{"formula": "(110)-oriented tungsten with a clean surface", "case": "etch step NF3(g) → F (on 1 W) + NF2 (on 1 W) (NF3 breaking its N-F bond), 1.13 nm² slab cell", "xc": "r2SCAN+rVV10", "zero-point correction to the activation barrier (from the adsorbed state) [eV]": -0.04, "zero-point correction to the transition-state energy (relative to the separated reactants) [eV]": -0.04, "zero-point correction to the adsorption energy before reaction [eV]": 0, "zero-point correction to the reaction energy (from the separated reactants to the product) [eV]": -0.01}
{"formula": "OH-terminated α-cristobalite SiO2(101), 4.9 single SiOH/nm²", "case": "reaction OH* + MeSO3H → O3SMe* + H2O (surface group's replacement), in-plane supercell area 1.63 nm²", "xc": "r2SCAN+rVV10", "zero-point correction to the activation barrier (from the adsorbed state) [eV]": 0.01, "zero-point correction to the transition-state energy (relative to the separated reactants) [eV]": 0.05, "zero-point correction to the adsorption energy before reaction [eV]": 0.04, "zero-point correction to the reaction energy (from the separated reactants to the separated products) [eV]": -0.05}
{"formula": "unpassivated Ru(0001) surface", "case": "reaction Pt(MeCp)Me3 → C9H15Pt* + H* (dissociative adsorption), in-plane supercell area 1.01 nm²", "xc": "r2SCAN+rVV10", "zero-point correction to the activation barrier (from the adsorbed state) [eV]": -0.13, "zero-point correction to the transition-state energy (relative to the separated reactants) [eV]": -0.16, "zero-point correction to the adsorption energy before reaction [eV]": -0.04, "zero-point correction to the reaction energy (from the separated reactants to the product) [eV]": -0.14}
{"formula": "clean Si(001)-(2×1) with the top three layers replaced by Ge", "case": "reaction PH3(g) → PH2* + H* (dissociative adsorption) at the two atoms of one dimer (bare Ge and bare Ge), in-plane supercell area 2.36 nm²", "xc": "r2SCAN+rVV10", "zero-point correction to the activation barrier (from the adsorbed state) [eV]": -0.11, "zero-point correction to the transition-state energy (relative to the separated reactants) [eV]": -0.02, "zero-point correction to the adsorption energy before reaction [eV]": 0.08, "zero-point correction to the reaction energy (from the separated reactants to the product) [eV]": 0.04}
{"formula": "hydrogen-terminated GaN(0001) surface", "case": "reaction H* + H* → H2(g) (recombinative desorption) at two neighbouring top atoms (In-H and Ga-H), θ_H = 0.75 ML, cell area 1.05 nm²", "xc": "r2SCAN+rVV10", "zero-point correction to the activation barrier [eV]": -0.02, "zero-point correction to the reaction energy (to the separated products) [eV]": -0.11}
{"formula": "bare monoclinic HfO2(-111)", "case": "etch step *HfF + HF(g) → *HfF-F + H (on 1 O) (HF splitting its H-F bond; once the site has reacted with 1 HF), 1.31 nm² cell", "xc": "r2SCAN+rVV10", "remark": "the saddle covers only a later part of the step", "zero-point correction to the activation barrier (from the start of the path) [eV]": 0.00, "zero-point correction to the transition-state energy (relative to the separated reactants) [eV]": 0.11}
{"formula": "hydroxylated anatase TiO2(001), with 4.7 terminal OH per nm²", "case": "reaction O-H* + (O)2TiCl2* → (O)3TiCl* + HCl (later ligand exchange; following O-H* + TiCl4 → O-TiCl3* + HCl and then O-H* + O-TiCl3* → (O)2TiCl2* + HCl; the grafted Ti is bonded to two O of the surface), 1.28 nm² cell", "xc": "r2SCAN+rVV10", "zero-point correction to the activation barrier [eV]": 0.00}
{"formula": "2×2 adatom structure of clean Ge(111)", "case": "reaction AsH3(g) → AsH2* + H* (dissociative adsorption; AsH2 goes to the Ge adatom and H to the Ge rest atom) at an adatom and the nearest rest atom (bare Ge and bare Ge), in-plane supercell area 1.66 nm²", "xc": "r2SCAN+rVV10", "zero-point correction to the activation barrier (from the adsorbed state) [eV]": -0.07, "zero-point correction to the transition-state energy (relative to the separated reactants) [eV]": -0.05, "zero-point correction to the adsorption energy before reaction [eV]": 0.02, "zero-point correction to the reaction energy (from the separated reactants to the product) [eV]": 0.05}
{"formula": "2×1-reconstructed clean Si(001) surface at −3.0% biaxial in-plane strain", "case": "reaction SiH3CH3(g) → SiH2CH3* + H* (dissociative adsorption) at the two atoms of one dimer (bare Si and bare Si), in-plane supercell area 2.22 nm²", "xc": "r2SCAN+rVV10", "zero-point correction to the activation barrier (from the adsorbed state) [eV]": -0.02, "zero-point correction to the transition-state energy (relative to the separated reactants) [eV]": 0.01, "zero-point correction to the adsorption energy before reaction [eV]": 0.03, "zero-point correction to the reaction energy (from the separated reactants to the product) [eV]": 0.04}
{"formula": "InF3 (01-12) surface", "case": "ligand transfer F* + Si(CH3)4 → CH3* + SiF(CH3)3, which hands CH3 to a top In atom (originally bonded to 6 F), 1.17 nm² slab cell", "xc": "r2SCAN+rVV10", "zero-point correction to the activation barrier (from the adsorbed state) [eV]": -0.02, "zero-point correction to the transition-state energy (relative to the separated reactants) [eV]": -0.01, "zero-point correction to the adsorption energy before reaction [eV]": 0.01, "zero-point correction to the reaction energy (from the separated reactants to the separated products) [eV]": -0.01}
{"formula": "fluorinated bixbyite In2O3(111) with 3.4 F/nm²", "case": "ligand transfer F* + Si(CH3)4 → CH3* + SiF(CH3)3, which hands CH3 to a top In atom (originally bonded to 3 O and 3 F), 1.78 nm² slab cell", "xc": "r2SCAN+rVV10", "zero-point correction to the activation barrier (from the adsorbed state) [eV]": 0.00, "zero-point correction to the transition-state energy (relative to the separated reactants) [eV]": 0.00, "zero-point correction to the adsorption energy before reaction [eV]": 0, "zero-point correction to the reaction energy (from the separated reactants to the separated products) [eV]": -0.02}
{"formula": "otherwise clean (110)-oriented GaAs surface", "case": "reaction C2H5* → H* + C2H4(g) (β-hydride elimination; the group's β H atom goes to a surface As atom that is bonded to its site) at two bonded surface atoms (Ga-C2H5 and bare As), in-plane supercell area 1.35 nm²", "xc": "r2SCAN+rVV10", "zero-point correction to the activation barrier [eV]": -0.19, "zero-point correction to the reaction energy (to the separated products) [eV]": -0.17}
{"formula": "hydroxylated MgO(111) with 13.1 μ-OH per nm²", "case": "reaction O-H* + MgCp2 → O-Mg(C5H5)* + CpH (first ligand exchange), in-plane supercell area 0.91 nm²", "xc": "r2SCAN+rVV10", "remark": "crowded by its periodic images", "zero-point correction to the activation barrier (from the adsorbed state) [eV]": -0.11, "zero-point correction to the transition-state energy (relative to the separated reactants) [eV]": -0.10}
{"formula": "β-Si3N4(0001) with 6.0 OH and 6.0 NH per nm²", "case": "etch step (*N)SiF3 + HF(g) + NH3(g) → *NH + NH3(g) + SiF4(g) (HF breaking the last Si-N back bond, with NH3 as the proton's relay; once the site has reacted with 2 HF), 1.50 nm² cell", "xc": "r2SCAN+rVV10", "remark": "a lower adsorbed state, with the proton already passed, may exist; a proton is already shared or passed in the adsorbed state; the surface is metastable, as it has a lower form", "zero-point correction to the activation barrier (from the adsorbed state) [eV]": -0.07, "zero-point correction to the co-adsorption energy of both molecules before reaction [eV]": 0.19}
{"formula": "fluorinated monoclinic ZrO2(-111), with 18.0 F per nm²", "case": "etch step *ZrF5 + *O + HF(g) + HF(g) → *ZrF5-F + *O-H + HF(g) (HF splitting its H-F bond over ZrF5 and O, with a second HF as the proton's relay), A_cell = 1.33 nm²", "xc": "r2SCAN+rVV10", "remark": "other bonds change too; the saddle covers only a later part of the step; the surface is metastable, as it has a lower form", "zero-point correction to the activation barrier (from the adsorbed state) [eV]": -0.10, "zero-point correction to the transition-state energy (relative to the separated reactants) [eV]": 0.05}
{"formula": "otherwise H-covered 4H-SiC(000-1)", "case": "reaction SiH2Cl2(g) → SiHCl2* + H* (dissociative adsorption) at two neighbouring top atoms (bare C and bare C), 0.98 nm² cell", "xc": "r2SCAN+rVV10", "zero-point correction to the activation barrier (from the adsorbed state) [eV]": -0.10, "zero-point correction to the transition-state energy (relative to the separated reactants) [eV]": -0.09, "zero-point correction to the adsorption energy before reaction [eV]": 0.01, "zero-point correction to the reaction energy (from the separated reactants to the product) [eV]": 0.13}